r2SCAN predicts that Zn2Mg2Ca3 (No. 12) has an absorption cross section per unit volume of a small sphere in water from 400 to 700 nm of 32 μm²/μm³ and an absorption cross section per unit volume of a small sphere in water from 700 to 1350 nm of 3.5 μm²/μm³.
r2SCAN+rVV10 shifted to the HSE06 gap gives ThMgNa2Te4 (No. 10) a long-wavelength refractive index of 2.65, a clamped-ion dielectric permittivity ε(∞) of 7.00, a 589 nm refractive index of 3.01, a long-wavelength refractive-index anisotropy of 0.172, a birefringence at a wavelength of 589 nm of 0.299 and an E_onset (direct absorption, α = 1/μm) of 2.25 eV.
r2SCAN predicts that Ni15Co4W (No. 123) has a d_NN(Co–Ni) of 2.45 Å, a closest Ni–Ni contact distance of 2.46 Å and a d_NN(W–Ni) of 2.49 Å.
r2SCAN+rVV10 gives C11H16Cl2HgN4 (P-1) an average Bader volume of N of 11.1 Å³, an average Bader volume of H of 6.4 Å³, an average Bader volume of Hg of 21.9 Å³, an average Bader volume of C of 9.7 Å³ and an average Bader volume of Cl of 31.7 Å³.
r2SCAN+SOC predicts that K2AsH (No. 63) has an energy separation of the spin-split valence bands of 0.00 meV, a valence-band linear Rashba/Dresselhaus spin-splitting coefficient of 0.00 eV Å, a conduction-band spin splitting of 0.00 meV and a spin-splitting coefficient α_CB of 0.00 eV Å.
r2SCAN gives Y4Si7 (No. 12) a ΔH_f of -0.6 eV/atom.
r2SCAN gives Cu2ZnO4 (R3m) a V/N of 10 Å³/atom.
r2SCAN+rVV10 predicts that Ag2InSnS4 (Pmn21) has a V/N of 25 Å³/atom.